Calculated properties

PtGeTe (P213), carriers: electrons | HSE06 with spin-orbit coupling where it matters, at 300 K | electron density-of-states effective mass (HSE06) 1.38 m0
B1 C1 F4 N1 O3 (Cm) | r²SCAN+rVV10 | magnetization M 0.00 μB per atom
Al6 Mg5 O14 (C2/m) | r2SCAN | density ρ 3.58 g cm⁻³ | formation energy with respect to competing phases 45 meV/atom | energy of cohesion 5.96 eV atom⁻¹
Cd1 Ge1 Li3 P3 (13-1) (Cc) | r2SCAN (remark: may be polar) | surface formation energy 0.65 J/m^2